First-principles data

When the Sn–Mn complex (Sn<sub>Ga</sub>–Mn<sub>Ga</sub>) in wurtzite gallium nitride (charge +1, spin 2, about C1 symmetry, nucleus: Ga with 4 N at 1.94 to 1.96 Å, 3.16 Å from the atom with the most spin) is calculated with PBEsol on HSE06 geometries, the nuclear quadrupole coupling constant (NQCC) of gallium-69 is 5.98 MHz and the Voronoi spin population of the atom is 0.013 electrons. When Se on O's site in beta-Ga2O3 in C2/m (charge +1, spin 1/2, on the O site with 3 Ga at a mean 1.91 Å, about C1 symmetry, nucleus: Ga with 4 O at 1.82 to 1.88 Å, 2.99 Å from the atom with the most spin) is calculated with r2SCAN on HSE06 geometries (remark: this charge is never the stable one), the nuclear quadrupole coupling constant (NQCC) of gallium-69 is 16.6 MHz and the Voronoi spin population of the atom is -0.002 electrons.